Relaxed structures from a DFT study of these cases:
- N on O's site with added H near the interface of amorphous Al2O3 on amorphous In3GaZn2O8
- N on O's site near the interface of amorphous Al2O3 on amorphous In3GaZn2O8

They can include metastable forms and reference structures, such as a clean host or a free molecule. Learned potentials proposed many of the starting structures, and made any amorphous part.

A periodic cell (Al52Ga10In30O158Zn20), relaxed in r2SCAN:
270
Lattice="11 0 0 0 11 0 0 0 26.1985" pbc="T T T"
O 7.619 9.517 0.242
O 0.394 10.088 0.168
In 8.232 3.562 0.424
O 5.535 7.174 0.559
In 2.585 3.725 0.66
Zn 3.683 0.351 0.81
O 9.293 5.196 0.944
Zn 7.347 0.338 1.041
Ga 5.736 5.286 1.032
O 6.015 3.215 1.144
In 3.473 7.462 1.091
O 1.337 7.742 1.119
In 9.467 9.093 1.092
O 3.869 5.22 1.407
In 0.16 6.003 1.421
Zn 0.016 2.397 1.636
O 9.128 2.229 1.722
O 3.297 9.672 1.717
O 3.305 2.044 1.931
Zn 1.365 9.783 1.946
O 1.031 3.96 2.241
O 5.919 0.156 2.382
O 9.476 7.472 2.378
O 8.852 10.584 2.506
O 0.843 0.797 2.591
O 6.576 5.642 2.694
Zn 8.505 5.723 2.669
In 5.357 2.131 2.789
O 3.957 7.247 3.137
Zn 4.146 5.185 3.424
Ga 2.341 1.533 3.488
Ga 10.291 0.091 3.577
Zn 8.873 2.729 3.58
O 0.604 6.496 3.571
O 0.203 9.43 3.557
In 4.294 9.425 3.569
O 7.172 1.958 3.98
O 9.466 4.515 3.977
Ga 10.225 7.706 4.097
O 6.198 8.91 4.108
O 3.55 0.343 4.249
O 4.726 3.519 4.208
In 7.229 10.715 4.183
In 0.66 4.428 4.307
Zn 2.342 7.096 4.288
In 6.455 6.882 4.521
O 10.066 1.535 4.663
O 2.659 5.264 4.797
O 1.772 2.578 4.908
O 8.573 7.138 4.979
O 2.985 8.688 5.199
Zn 1.226 9.472 5.252
O 8.886 10.206 5.507
O 6.883 4.969 5.641
In 6.28 2.851 5.653
O 10.913 8.086 5.854
O 6.262 0.45 6.004
In 8.98 5.023 6.032
Zn 4.209 0.431 6.07
In 3.128 3.881 6.197
O 5.154 6.924 6.169
O 0.128 4.845 6.305
In 9.161 1.032 6.54
Zn 1.15 1.603 6.532
O 4.447 2.303 6.618
O 8.155 2.943 6.748
O 1.28 10.674 6.682
In 8.919 8.448 6.805
Zn 0.426 6.587 7.1
In 3.852 8.166 7.133
Zn 5.87 5.505 7.236
O 9.383 6.472 7.6
O 4.201 10.241 7.694
O 10.672 1.664 7.75
O 2.074 2.858 7.823
O 1.808 7.83 7.949
O 7.16 8.801 7.901
O 4.201 4.651 7.982
In 6.336 10.78 8.03
Ga 0.901 9.555 8.071
O 8.24 0.618 8.443
O 10.158 9.152 8.624
In 3.971 2.584 8.71
In 7.673 2.852 8.805
O 6.834 4.937 8.902
O 5.83 1.711 9.035
O 4.478 7.499 9.117
In 0.388 2.925 9.189
Zn 8.667 5.713 9.2
O 9.496 3.962 9.586
In 6.561 8.085 9.742
O 1.646 10.055 9.653
In 4.826 5.441 9.897
In 3.688 10.331 9.852
Zn 2.437 7.607 9.976
O 5.743 10.027 10.101
Ga 10.255 8.159 10.228
In 9.112 0.194 10.277
O 3.11 1.304 10.36
O 8.612 7.277 10.424
O 0.611 6.964 10.527
O 1.711 3.76 10.614
O 10.647 1.531 10.782
O 7.841 2.007 10.844
O 4.638 3.527 10.763
Zn 0.972 0.13 11.122
Zn 5.924 2.075 11.082
O 3.205 6.08 11.241
O 6.117 6.624 11.261
Ga 3.062 2.81 11.441
O 10.483 9.587 11.427
O 3.259 8.937 11.476
In 9.191 3.294 11.609
O 7.862 10.125 11.594
In 1.254 5.445 11.803
Zn 5.948 10.424 12.047
Zn 7.934 6.525 12.18
In 4.496 7.376 12.341
O 10.735 4.15 12.52
O 5.433 1.144 12.686
O 8.002 4.676 12.731
O 8.444 10.389 12.928
O 1.69 0.2 12.965
O 5.647 8.892 13.128
Ga 9.916 9.155 13.193
O 2.973 2.92 13.28
In 2.459 9.296 13.395
O 8.681 7.725 13.544
O 0.58 8.424 13.832
Ga 1.891 1.624 14.045
O 3.272 7.401 13.982
O 1.042 5.565 14.096
Al 10.911 4.234 14.234
Ga 6.16 1.661 14.293
O 5.807 3.574 14.274
Al 7.527 4.127 14.326
O 8 2.35 14.418
Zn 3.998 4.088 14.458
In 7.17 8.9 14.462
O 0.619 2.739 14.755
Al 0.82 7.073 14.942
O 9.776 10.107 14.965
O 6.693 10.886 14.952
O 9.537 4.472 15.329
In 9.152 1.014 15.482
O 7.286 5.56 15.456
O 3.032 9.376 15.513
O 4.067 5.656 15.804
Al 3.663 7.613 15.758
O 1.954 1.003 15.86
O 10.278 7.226 15.897
O 5.603 7.661 15.935
Al 8.936 6.051 16.047
O 5.37 1.627 16.177
O 1.969 6.885 16.249
O 3.007 3.412 16.311
Al 9.87 8.939 16.283
Al 5.756 5.862 16.397
Al 1.993 10.374 16.421
O 8.133 8.466 16.519
Al 6.297 0.196 16.631
Al 1.195 2.557 16.552
Al 2.409 5.166 16.628
O 10.421 2.019 16.89
O 0.702 4.314 17.006
O 0.419 9.697 17.002
O 8.008 0.343 17.117
Al 4.564 2.882 17.109
Al 9.819 3.693 17.28
O 5.688 4.238 17.357
Al 6.587 8.278 17.423
O 5.539 9.827 17.386
O 8.94 5.264 17.669
O 8.084 2.963 17.82
O 3.79 7.852 17.817
O 6.657 6.451 17.958
Al 7.278 4.527 18.134
O 2.764 10.546 18.07
O 2.583 5.319 18.394
Al 4.146 9.453 18.36
Al 7.979 1.366 18.524
O 1.492 2.417 18.5
O 4.155 2.072 18.62
Al 0.759 9.658 18.754
Al 2.693 6.998 18.894
Al 2.613 1.135 19.048
Al 1.106 4.435 19.007
O 6.45 0.692 19.149
O 10.352 3.561 19.126
O 1.363 8.099 19.199
O 6.843 8.601 19.209
O 10.133 9.178 19.339
O 0.095 5.853 19.423
O 9.374 0.991 19.528
Al 10.937 1.881 19.458
O 0.897 0.232 19.564
Al 7.227 6.883 19.687
O 7.529 4.779 19.883
Al 9.462 5.105 19.88
Al 10.655 7.5 19.944
O 8.938 6.875 20.021
Al 5.113 1.588 20.089
O 4.516 9.426 20.128
Al 6.376 10.012 20.308
Al 9.472 10.43 20.362
O 3.444 6.823 20.491
O 3.366 0.916 20.624
O 1.883 4.291 20.794
O 5.946 6.432 20.839
O 5.985 2.863 21.007
O 7.957 10.254 21.1
O 0.553 1.964 21.176
Al 6.175 4.679 21.317
Al 4.829 7.769 21.29
O 5.61 0.384 21.407
Al 0.991 0.265 21.586
O 9.854 4.694 21.572
Al 2.958 5.509 21.554
O 0.112 7.503 21.648
O 2.05 9.845 21.55
Al 3.802 10.417 21.618
O 10.428 10.498 21.802
O 6.161 8.814 21.92
Al 1.413 3.151 22.08
O 4.385 4.618 22.138
Al 6.556 1.69 22.374
Al 1.683 8.205 22.388
Al 0.095 5.801 22.502
O 3.646 8.378 22.553
O 8.219 2.32 22.695
O 1.894 6.332 22.703
Al 7.502 9.611 22.689
O 7.204 4.909 22.819
O 2.813 2.532 23.012
Al 8.848 4.164 22.957
O 0.625 4.093 23.299
O 1.114 0.569 23.424
O 4.005 10.964 23.357
Al 4.196 3.507 23.521
O 8.931 8.901 23.461
Al 10.377 9.977 23.47
O 6.999 0.113 23.567
O 5.622 2.468 23.692
O 9.781 5.909 23.726
O 0.747 8.874 23.846
Al 2.737 1.002 23.941
O 4.997 6.469 23.948
Al 6.536 5.8 24.229
Al 4.158 7.942 24.198
Al 8.643 1.62 24.297
Al 9.208 7.382 24.429
Al 5.434 10.833 24.43
O 9.873 0.354 24.546
O 9.363 3.405 24.584
O 5.41 9.111 24.806
O 7.523 7.143 24.861
Al 0.092 3.87 24.965
Al 0.58 0.633 25.35
O 4.021 3.44 25.294
O 2.809 8.051 25.297
O 2.378 0.7 25.597
Al 5.692 2.591 25.604
O 6.573 4.637 25.554
Al 1.024 8.432 25.614
O 7.504 1.803 25.655
O 10.268 7.802 25.749
O 5.156 0.841 25.821
O 0.422 2.345 25.86
O 1.064 4.968 25.934
Al 6.56 8.266 25.875
